Calculated properties

We ran PBEsol ΔSCF on r²SCAN+rVV10 geometries on a C atom (bonded to 2 H, C and Al, and to Ru of the surface; one of 2 alike) of intact adsorbed AlEt3 on bare Ru(0001) surface (coverage 0.99 per nm²) (remark: not checked against measurements; partly dissociated, with a bond stretched by over 18%) and found that its core-level C 1s binding-energy shift (relative to C bonded to 2 H, C and Al in gaseous AlEt3, after adding the adsorbate-free surface's work function) is -0.22 eV.

We ran PBE0-D3(BJ) on r²SCAN+rVV10 geometries on the reaction Si-O + HF → Si-F + H-O of one molecule with one Si-O bond in amorphous SiOₓ with x = 1.5 (modelled as Si44O66) (mean over 3 typical bonds) (remark: barely checked against measurements; the glass is a bond-switching model; probably about 0.2 eV too low, to judge by coupled cluster on molecules) and found that its transition-state energy relative to the gas-phase molecule and pristine glass is 1.16 eV and its activation energy relative to the molecule's lowest-energy state next to the bond is 1.56 eV.

We ran HSE06 hybrid DFT on missing O atom with N added, near the boundary of amorphous Al2O3 on amorphous SiO2 (0.6 Å into the amorphous Al2O3 from interface 1) (remark: one site in one model) and found that its net spin polarization N↑ − N↓ in charge state +3 is 0.00 μ_B, its N–O bond length, the shortest bond of the N atom, in charge state +3 is 1.201 Å and its intrinsic atomic orbital charge, N atom, q = +3 is -0.10 e.

When the band of the symmetric Ir-O stretch of O bonded to three Ir (4 modes per cell) on Ir(111), with a quarter layer of O in fcc hollows (2×2) (1.0 nm² cell) is calculated with r²SCAN+rVV10 (remark: such values missed their lab check in r2SCAN+rVV10), the ω_harm (intensity-weighted mean) is 538 cm^-1.

When Ru in place of one Ti atom in the top plane of the Si/Ti-terminated C54-TiSi2(131) surface (axes a < b < c) is calculated with rev-vdW-DF2 (remark: this method missed its lab check on pure metals), the substitution energy of Ru for Ti relative to bulk Ru and bulk Ti is -0.40 eV and the segregation energy E_seg with respect to the same type of site at a depth of 4.6 Å (negative if this site is favoured) is -0.77 eV.

We ran RPBE on W on Mo's site next to a vacancy of Mo in Mo (Im-3m) (in the lowest form on its migration path) (remark: a rival form or path lies close; the same calculation in PBEsol missed its lab check) and found that its defect relaxation volume is -5.3 Å³.

When a substitutional Cr impurity at the In site (CrIn) in bixbyite indium oxide (Ia-3, No. 206) (charge 0, spin 3/2, on the In site with 6 O at a mean 2.18 Å, about S6 symmetry, nucleus: Cr with 6 O at 2.05 Å, part of the defect and with the most spin) is calculated with PBEsol on HSE06 geometries (remark: not checked against measurements), the ⁵³Cr quadrupole coupling constant is -8.60 MHz.

When the gas-phase reaction Al(CH3CH(CH2)CH3)2(hfac) → AlH(CH3CH(CH2)CH3)(hfac) + CH3C(CH2)CH3 (hfac: hexafluoroacetylacetonate) is calculated with r²SCAN-D4//PBE0-D3(BJ) (remark: not checked against measurements), the molar reaction enthalpy at 298 K is 108.1 kJ mol⁻¹.

When the dipolar dissociation (DD) channel e⁻ + BHBr → Br⁻ + [BH]⁺ + e⁻ (gas phase) is calculated with CCSD(T)//ωB97X-D3(BJ) (remark: not checked against measurements), the Eth (thermochemical, 0 K) is 10.01 eV.

We ran a collision-limit estimate on ωB97M-V//PBE0-D3(BJ) on the gas-phase reaction BH2(OiPr) → BH2 + OiPr (remark: not checked against measurements) and found that its upper-limit estimate of log10(k∞ / s⁻¹) at T = 200 °C is -46.8, its upper-limit estimate of log10(k∞ / s⁻¹) at T = 300 °C is -35.3 and its upper-limit estimate of log10(k∞ / s⁻¹) at T = 400 °C is -27.2.

We ran DFT (PBEsol) on the band of the bend of OH bonded to Si (the lower in wavenumber of 2 such; one mode per cell) at the reacting site after the step O-H* + O-SiMe2(NMe2)* → (O)2SiMe2* + HNMe2 (earlier: SiMe2(NMe2)2 binds at O-H and loses NMe2 as HNMe2) on amorphous SiO2 surface with 4.1 OH groups per nm² (1.5 nm² cell) (remark: such values missed their lab check in r2SCAN+rVV10; one small patch, and a learned potential made the glass; the product may have lower forms) and found that its wave number (harmonic) is 831 cm^-1.

When Ta4AlC3 MAX phase (r2SCAN structure) is calculated with r2SCAN meta-GGA, the G/A (ballistic) across (0001) is 0.364 ×10¹⁵ S/m², the G/A (ballistic) across (10-10) is 0.452 ×10¹⁵ S/m², the G/A (ballistic) across (11-20) is 0.459 ×10¹⁵ S/m² and the G/A (ballistic) across (10-11) is 0.452 ×10¹⁵ S/m².

We ran LDA on r²SCAN+rVV10 geometries on the 180° domain wall on (100) in polar orthorhombic (Pca21) ZrO2 (with the tetragonal pattern kept and the polar layers shifted by half a cell, strained across the polar axis by 0% along a and +3% along b) (remark: not checked against measurements) and found that its domain wall energy density is 365.6 mJ/m².

We ran binary-encounter-Bethe (BEB) theory on Hartree-Fock orbitals with an ωB97M-V threshold on gaseous PtI2 (name: platinum diiodide) (remark: not checked against measurements; its ionization threshold is unsure; Hartree-Fock's electronic state may differ from DFT's) and found that its maximum total electron ionization cross section σ_max is 15.5 Å² and its electron energy at which the ionization cross section peaks is 58 eV.

We ran harmonic transition-state theory on RPBE//rev-vdW-DF2 on the reaction Al(iPr-amd)Cl2* → AlCl2* + iPr-amd* on Al-terminated θ-CuAl2(001) (iPr-amd: N,N'-diisopropylacetamidinate) (remark: the reactant is unbound in this method, so this means little) and found that its log10(kf/s⁻¹) at 200 °C is 8.9, its log10(kf/s⁻¹) at 300 °C is 9.9 and its log10(kf/s⁻¹) at 400 °C is 10.5.

When the first transition state in the aqueous cleavage of the Si-H bond of Si(OSiH3)3-H (a cluster model of silicon's native oxide) by NH3 (3 further explicit waters, etchant at 1 mol/L, associative path; at this point: Si-N forms and Si-O forms) is calculated with ωB97M-V/SMD//B3LYP-D4, the Wiberg bond order (WBO) of the silicon–hydrogen bond to the leaving group is 0.82, the IAO charge on the central Si atom is 1.59 e and the IAO charge q(H) of the leaving atom is -0.23 e.